Simulation summary

r2SCAN+rVV10 predicts that Ti2CSb2 in #139 has a net magnetic moment μ of 0.0 μB/atom.

r2SCAN+rVV10 predicts that BaNb2Te4 in #25 has an E_f of -0.9 eV atom⁻¹.